Computed values

MgHF3 in P2_1/m by r2SCAN+rVV10 => effective mass of electrons at an angle of 5° to the normal of the ab plane 0.53 m_0, m_e*[010] 0.56 m_0, electron effective mass at 5° from the a axis 0.60 m_0
BeSeO3 in Pbca by DFT-r2SCAN => electron effective mass along [001] 1.6 m_0, m_e*[010] 2.7 m_0, electron mass parallel to the a-axis 10 m_0
MgVSi2O6 in C2/c by r2SCAN+U => effective mass of electrons at an angle of 2° to the normal of the ab plane 0.45 m_0, m_e*[010] 0.47 m_0, electron effective mass at 2° from the a axis 0.48 m_0
LiMgPS4 in I-4 by DFT-r2SCAN => in-plane (ab) electron effective mass 1.2 m_0, electron effective mass along [001] 0.64 m_0
Cs3BiF6 in P2_1/c by DFT-r2SCAN => m_e*[010] 1.4 m_0, electron effective mass at 15° from the a axis 3.0 m_0, effective mass of electrons at an angle of 15° to the normal of the ab plane 3.4 m_0
copper(II) uranate (CuUO4) in P2_1/c by DFT-r2SCAN => electron effective mass m* along a direction tilted 8° from the reciprocal axis a* 2.0 m_0, m_e*[010] 4.5 m_0, electron effective mass m_e* at 8° from c 8.8 m_0
MoB2O6 in Ibam by DFT-r2SCAN => electron effective mass along [001] 2.3 m_0
LiCu5Br6 in P3m1 by r2SCAN+rVV10 => in-plane (ab) electron effective mass 0.33 m_0, electron effective mass along [001] 0.34 m_0
RbTl2SbO4 in Cm by DFT-r2SCAN => electron effective mass m_e* at 13° from c 0.48 m_0, m_e*[010] 0.97 m_0, electron effective mass m* along a direction tilted 13° from the reciprocal axis a* 1.1 m_0
Na4O(CO3) in P1 by DFT-r2SCAN => electron effective mass at 4° from the b axis 0.51 m_0, electron effective mass along a direction 9° from [101] 0.55 m_0, electron effective mass m* along a direction tilted 23° from the reciprocal axis a* 0.69 m_0
Ra3MgNb2O9 in P-3m1 by DFT-r2SCAN => in-plane (ab) electron effective mass 1.0 m_0, electron effective mass along [001] 1.6 m_0
KAuC2 in P4/mmm by DFT-r2SCAN => in-plane (ab) electron effective mass 0.70 m_0, electron effective mass along [001] 0.24 m_0
C6H4Cl2CuN2S in P2_1/m by r2SCAN+rVV10 => electron effective mass along a direction 5° from [101] 31 m_0, electron effective mass at 20° from the a axis 46 m_0
Na2CdGe2Se6 in Cc by r2SCAN+rVV10 => m_e*[010] 0.41 m_0, electron effective mass m* along a direction tilted 4° from the reciprocal axis a* 0.53 m_0, electron effective mass m_e* at 4° from c 1.7 m_0
K2NaTlO3 in P2_1/c by DFT-r2SCAN => electron effective mass along a direction 10° from [101] 0.43 m_0, m_e*[010] 0.46 m_0, electron effective mass along a direction 25° from [10−1] 0.48 m_0
C5H3BrOS in P2_1/c by r2SCAN+rVV10 => effective mass of electrons at an angle of 8° to the normal of the ab plane 6.5 m_0, electron effective mass at 8° from the a axis 9.5 m_0, m_e*[010] 9.5 m_0